First-principles data

* Tl$_{2}$Ba$_{3}$O$_{6}$ (I4/mmm, no. 139): DFT (PBEsol) heat of formation -1.81 eV atom⁻¹
* TiNbSi2As2 (P4mm): WC heat of formation -0.69 eV atom⁻¹
* GaZn$_{2}$Ru (P6$_{3}$/mmc, no. 194): DFT (PBEsol) heat of formation -0.09 eV atom⁻¹
* ordered CdS$_{0.5}$Se$_{0.25}$Te$_{0.25}$ (P4mm, no. 99): r2SCAN meta-GGA heat of formation -0.59 eV atom⁻¹
* ordered Sn$_{0.5}$Ge$_{0.5}$Se$_{2}$ (P$\bar{4}$2c, no. 112): HSE06 hybrid DFT (remark: doubtful: it includes the strain energy of another functional's geometry) heat of formation -0.33 eV atom⁻¹
* Cu$_{4}$MgTe$_{2}$Se$_{3}$ (P1, no. 1): DFT (PBEsol) heat of formation -0.21 eV atom⁻¹
* ordered Ba$_{3}$Sr$_{0.5}$Ca$_{1.5}$Mg (Imm2, no. 44): PET-OMAD-S (machine-learned potential) heat of formation 0.04 eV atom⁻¹
* Ru$_{6}$GeSi$_{2}$ (P$\bar{6}$2m, no. 189): DFT (PBEsol) heat of formation -0.19 eV atom⁻¹
* AuSiAs (R3m, no. 160): DFT (PBEsol) heat of formation 0.00 eV atom⁻¹
* LiCdBiF6 (P3): r2SCAN+D3(BJ)+SOC heat of formation -2.63 eV atom⁻¹
* Ga$_{4}$In$_{2}$Te$_{3}$SSe$_{2}$ (Cm, no. 8): MACE-MPA-0+D3(BJ) (machine-learned potential) heat of formation -0.38 eV atom⁻¹
* IrPtGe (P-62m): SevenNet-l3i5 (machine-learned potential) heat of formation -0.23 eV atom⁻¹